r²SCAN+rVV10 on rescaled rev-vdW-DF2 geometries gives diffusion of subsurface O toward the Si-terminated NiSi2(111) surface (least strongly bound atom of the O adlayer (5.9 nm⁻², 3 per cell), from its lowest-energy site within 2.58 Å below the surface to its lowest-energy adsorption site, other adatoms remaining on the surface) (remark: not checked against measurements; the layer reconstructs the surface, and other reconstructions may be lower; a whole plane shifted sideways, so it may depend on the slab's size; the saddle leads to a state with a displaced host atom; not the effective barrier, as the route passes a lower minimum that would trap the atom) an E_TS − E_IS without zero-point energy of 0.15 eV. LAK with a full core hole on r²SCAN geometries predicts that an O atom (neighbours Ga at 1.88 Å (which has 5 O), In at 2.08 Å (5 O), In at 2.10 Å (6 O)) in amorphous In-Ga-Zn-O (In:Ga:Zn = 3:2:1) (no defects, quench #8, broadening = 1 eV, energy calibrated to expt. ZnO peak) (remark: not checked against measurements; a learned potential made the glass) has an O K-edge absorption cross section at the 1st of 4 peaks of 0.84 Mb, a σ_peak (O K-edge, 2nd of 4 peaks) of 0.75 Mb, a photoabsorption cross-section σ at the 3rd of 4 O K-edge peaks of 0.74 Mb and a cross section at the 4th of 4 maxima in the O K-edge XANES of 0.74 Mb. r2SCAN gives C at the coincidence boundary between W (001) and TiN (001) (preferred interstitial site, one solute in every 0.80 nm², 8:9 surface cells coincident, 45° twist, TiN lattice strained by -0.2% and -0.2%) (remark: not checked against measurements; an idealized interface, with no sites tried inside the TiN) a ΔE_seg from a bulk W interstitial site (negative = attractive) of -2.70 eV. r²SCAN+rVV10 gives the reaction Al(CH3)3(g) → Al(CH3)2* + CH3* (dissociative adsorption; Al(CH3)2 goes to the N atom and CH3 to the In atom) at two top atoms that face each other across a trough (bare In and bare N) on clean InN(10-10) (1.61 nm² cell) a transition-state interatomic distance of the Al–N bond made in the reaction of 1.87 Å, a transition-state interatomic distance of the C–In bond made in the reaction of 2.26 Å, a R(Al-C) in the transition-state geometry, bond broken of 2.40 Å and a lower bound on the size of the imaginary frequency along the reaction coordinate at the TS of 41 cm-1. r²SCAN ΔSCF on r²SCAN+rVV10 geometries gives a surface Hf atom (bonded to 6 O, and to O of the adsorbate; 1.9 Å below the adsorbate-free surface's top heavy atom; one of 2 alike) beside intact adsorbed 2,2,6,6-tetramethyl-3,5-heptanedione (enol) on hydroxylated (-111) surface of monoclinic HfO2 with 2.3 terminal and 2.3 bridging OH groups per nm² (surface coverage 0.57 nm⁻²) (remark: its lab check passed, but had no case like this; at best metastable, as a reacted form is lower; less sure for a transition metal in a compound) a Hf 4f7/2 binding energy shift relative to the substrate peak of 0.14 eV, an initial-state component of the Hf 4f7/2 binding energy shift with respect to the substrate line of 0.12 eV and a final-state relaxation term in BE(Hf 4f7/2) − BE(substrate Hf 4f7/2) of 0.02 eV. LAK on r²SCAN geometries predicts that a Zn atom (neighbours O at 2.00, 2.01 and 2.03 Å; H at 1.62 Å; nearest metal Ga at 2.77 Å; 1.59 Å from the defect) at an O vacancy holding one H (charge 0; as H on metal; the missing O was bonded to 1 Ga and 2 Zn; nearest metals Zn at 1.6 Å, Ga at 1.9 Å, Zn at 1.9 Å, Ga at 3.3 Å and Ga at 3.4 Å) in amorphous Ga-Zn oxide (Ga:Zn = 1:1) (remark: a learned potential made the glass; this form is never the stable one in HSE06) has an atomic s spin population ρ_s in the PAW sphere of -0.006 electrons, a l = 1 projected spin population in the atom's PAW augmentation sphere of 0.011 electrons and an atomic d spin population ρ_d within the PAW radius of 0.030 electrons. HSE06-D3(BJ)//r²SCAN+rVV10 gives the reaction O-SnBr3* + H2O → O-SnBr2(OH)* + HBr (co-reactant's ligand exchange; following O-H* + SnBr4 → O-SnBr3* + HBr; the grafted Sn is bonded to one O and two OH of the surface) on hydroxylated β-Ga2O3(010), with 5.8 terminal OH and 5.8 bridging OH per nm² (1.37 nm² cell) (remark: r2SCAN+rVV10 missed its lab check on barriers; a higher saddle may lie on the way; a lower path may exist; the barrier may be largely the molecule's release from another site; the products lie above the transition state; the saddle covers only part of the step) an energy barrier measured from the adsorbed state of 1.18 eV, a TS energy vs. separated reactants of 0.34 eV and an overall kinetic barrier for reaction and desorption (largest cumulative climb between any state and a later one) of 1.68 eV. LAK with a full core hole on r²SCAN geometries gives an O atom (neighbours In at 2.04 Å (which has 5 O), In at 2.12 Å (6 O), In at 2.23 Å (6 O), Zn at 2.25 Å (5 O); 3.05 Å from the defect) at an O vacancy (charge +2; the missing O was bonded to 2 In, 1 Ga and 1 Zn; nearest metals In at 2.3 Å, Zn at 2.5 Å, Ga at 2.8 Å, In at 2.8 Å and Ga at 3.0 Å) in amorphous In-Ga-Zn-O (In:Ga:Zn = 1:1:2) (broadening = 1 eV, energy calibrated to expt. ZnO peak) (remark: not checked against measurements; a learned potential made the glass) an O K-edge absorption cross section at the 1st of 3 peaks of 0.91 Mb, a σ_peak (O K-edge, 2nd of 3 peaks) of 0.74 Mb and a photoabsorption cross-section σ at the 3rd of 3 O K-edge peaks of 0.56 Mb. PBEsol gives Y-substituted wurtzite AlN (33.3% cation-site substitution) ((0001) film, +1% biaxial strain, Al32Y16N48 SQS cell, homogeneous polarization switching via the h-BN-like structure) a c-axis spontaneous polarization, half the polarization change on switching of 98.1 μC/cm². PBEsol gives the band of the antisymmetric C-H stretch of CH3 bonded to N (the lower in wavenumber of 2 such; 2 modes per cell) at the reacting site after the step N-Hf(NH2)(NMe2)2* + NH3 → N-Hf(NH2)2(NMe2)* + HNMe2 (earlier: Hf(NMe2)4 binds at N-H and loses NMe2 as HNMe2, then NH3 replaces the grafted group's NMe2 with NH2, releasing HNMe2) on NH2/NH-terminated β-Si3N4(0001) (6.0 NH2 nm⁻², 6.0 NH nm⁻²) (cell area 1.5 nm²) (remark: not checked against measurements; another conformer than in r2SCAN+rVV10; the product may have lower forms; rough, from few k-points) an absolute IR intensity A per cell (E ∥ surface, both directions summed) of 85 km/mol. r2SCAN predicts that interstitial H in amorphous In-Sn oxide (In:Sn = 5:1) (155-atom sample no. 6, Fermi level at the conduction band minimum, against ½H2) (remark: a learned potential made the glass; not checked against measurements; the trap may ionise in a larger cell; includes a lasting rearrangement of the glass) has a formation energy E_f at the most favorable site for OH with two neighboring trapped electrons at charge -1 of 1.00 eV. PBEsol on r²SCAN geometries gives diffusion of interstitial silicon in molybdenum carbide (Mo2C) in Pbcn, no. 60 (lattice constants a < c < b) (remark: not checked against measurements) a migration barrier E_m (∥ [001]) of 1.49 eV, an activation energy for migration within the (010) plane of 2.52 eV, a migration barrier in all three dimensions of 2.69 eV and a highest saddle-point energy along the Si diffusion path relative to bulk Si of 4.98 eV. rev-vdW-DF2 predicts that Cp adsorbed on Ni-terminated δ-Ni2Si(100) (axes b < a < c) precovered with 15.3 Si per nm² (surface cell area 1.05 nm²) has a q_ads (Bader) of -1.65 e, a change in work function due to adsorption of -0.46 eV and a highest harmonic wavenumber of the adsorbate of 3098 cm-1. LAK on r²SCAN geometries predicts that Zn2SnO4 (P4122) with Al on 12.5% of the Zn sites (3.1×10²¹ cm⁻³) (periodic array of neutral dopants, site beside 6 O, at the undoped r2SCAN lattice, no spin-orbit coupling) (remark: the same calculation in HSE06 missed its lab check) has a calculated electron-induced band gap change in the pristine host (jellium model, equal carrier density) of -0.020 eV, an optical bandgap increase of the undoped host with as many excess electrons in a homogeneous neutralizing background of 1.897 eV, an electron optical mass in the jellium-doped pure host at equal carrier density of 0.571 m0 and a Drude plasma frequency of the pristine host with the same electron concentration and a uniform compensating background of 2.73 eV. r2SCAN predicts that an O atom (bonded to 3 Ga; 3.18 Å from the defect) at an O vacancy holding one H (charge -1; as H on metal; the missing O was bonded to 2 In and 1 Ga; nearest metals In at 1.9 Å, In at 1.9 Å, Ga at 1.9 Å, In at 3.3 Å and Ga at 3.5 Å) in a-InGaO (In:Ga = 1:2) (remark: such values missed their lab check; a learned potential made the glass; metals trap two of the electrons, and in HSE06 such forms are almost never as stable as charge +1) has a NQCC C_Q for ¹⁷O of 4.28 MHz and an EFG asymmetry parameter η of 0.28. HSE06 predicts that an interstitial carbon atom (C_i) in α-Ge (at the measured lattice, charge +1, spin 1/2, about C2v symmetry, nucleus: Ge with 4 Ge at 2.39 to 2.45 Å, 3.53 Å from the atom with the most spin, mean of 2 alike) has a spin-up minus spin-down electron count in the atom's Voronoi cell of 0.039 electrons, a s contribution to the site's PAW-sphere spin magnetisation of 0.004 electrons and a local p-channel spin population (PAW-sphere projection) of 0.024 electrons.